DFT results

When BaSr2CaTe4 in P2/m is calculated with PET-OMAD-S+D3(BJ) (machine-learned potential), the bulk modulus is 39 GPa.
When monoclinic Ba1 N2 Sr4 Te2 in C2/m, No. 12 is calculated with hybrid DFT (HSE06), the bulk modulus is 31 GPa.
When tetragonal Ag1 Ba2 in I4/mmm, No. 139 is calculated with PET-OMAD-S (machine-learned potential), the bulk modulus is 15 GPa.
We ran DFT (PBEsol) on orthorhombic Cu2 S2 Se1 Sn1 in Imm2, No. 44 and found that its bulk modulus is 74 GPa.
We ran hybrid DFT (HSE06) on cubic Ag1 Ca1 Cd1 In1 in F-43m, No. 216 and found that its bulk modulus is 49 GPa.
When monoclinic Ga1 La1 S1 Se1 in Pm, No. 6 is calculated with MACE-MPA-0 (machine-learned potential), the bulk modulus is 51 GPa.
We ran DFT (PBEsol) on hexagonal Hf4 N2 Sn1 Zn1 in P-6m2, No. 187 and found that its bulk modulus is 158 GPa.
We ran PET-MAD-S 1.6 (machine-learned potential) on tetragonal Ca3 Mg1 N4 Rh4 in I-42m, No. 121 and found that its bulk modulus is 127 GPa.
We ran SOGGA on tetragonal Al2 B1 Ga1 N4 in I-4, No. 82 and found that its bulk modulus is 233 GPa.
When triclinic ordered Zn1.5Cd0.5As2O7 in P1, No. 1 is calculated with DFT (PBEsol), the bulk modulus is 106 GPa.
We ran DFT (PBEsol) on rhombohedral Cr1 Ge1 S2 in R-3m, No. 166 (remark: not the ground state) and found that its bulk modulus is 67 GPa.
We ran DFT (PBEsol) on hexagonal Li3 P2 Sb1 Sr3 in P-62m, No. 189 and found that its bulk modulus is 43 GPa.
We ran PET-OMat-S (machine-learned potential) on tetragonal Mo3 Nb2 Ta1 in P4mm, No. 99 and found that its bulk modulus is 214 GPa.
We ran hybrid DFT (HSE06) on trigonal As1 Cu1 Te1 in P-3m1, No. 164 and found that its bulk modulus is 59 GPa.
When kesterite Cu2ZnGeSe4 is calculated with SevenNet-l3i5 (machine-learned potential), the bulk modulus is 59 GPa.
When tetragonal Co1 Mn1 P2 Sr1 in I-4m2, No. 119 is calculated with DFT (r2SCAN), the bulk modulus is 97 GPa.